Calculated properties

Bi2STeBr2 [P3m1], in the Bi2STeCl2 lattice
functional: HSE06+D3
remark: without LO-TO splitting
highest-frequency Γ mode without LO–TO splitting: 251 cm⁻¹